Calculated properties

Task: estimate the HSE06 on r2SCAN geometries result for substitutional S on the P site at the In-core 30° Shockley partial in cubic indium phosphide (F-43m) (Burgers vector 1/6⟨112⟩, line along ⟨110⟩, glide plane (111), core structure: glide set, with its core atoms paired along the line, one defect per 16.7 Å of line) (remark: not checked against measurements).
Answer: ground-state charge of the core-segregated defect, Fermi level 65% of the gap above the valence band edge 1 e and stable q (bulk site, EF 65% of the way from VBM to CBM) 1 e

Task: estimate the HSE06 on r2SCAN geometries result for Sc_Si at an a-type edge threading dislocation in hexagonal silicon carbide (P6_3mc) (4H, Burgers vector b = 1/3⟨11-20⟩, dislocation line ∥ [0001], (1-100) glide plane, most stable core found, one defect every 10.1 Å along the dislocation) (remark: not checked against measurements).
Answer: ground-state charge of the core-segregated defect with EF at the middle of the band gap -1 e, most stable charge state in the bulk with the Fermi level at mid-gap -1 e, core-site defect level (0/-1) above bulk Ev 1.01 eV and ε(0/-1) − E_VBM in the bulk 0.44 eV